Computed values

Hf0.65Zr0.19Y0.11Ti0.05O1.94 glass was studied in r2SCAN+rVV10 (remark: a learned potential made the glass), where its density ρ equals 8.035 g/cm^3, its Young's modulus equals 141.213 GPa, its cation coordination number (mean) equals 6.498, its average bond length equals 2.132 Å and its formation energy per atom equals -3.711 eV per atom. Within r2SCAN with HSE06's shift, Ge0.1Sb0.37Te0.53 glass (remark: a learned potential made the glass) is found to have an index of refraction at 1550 nm of 5.113. As0.21Se0.79 glass was studied in r2SCAN+rVV10 (remark: a learned potential made the glass; this method failed its lab check; its conductivities tend to be low), where its Allen–Feldman (AF) thermal conductivity at T = 300 K equals 0.134 W m⁻¹ K⁻¹ and its thermal diffusivity at 300 K equals 0.104 mm²/s. amorphous Si56Al30B14 oxide was studied in r2SCAN with HSE06's shift (remark: a learned potential made the glass), where its theoretical Tauc band gap equals 6.815 eV and its index of refraction at 633 nm equals 1.522.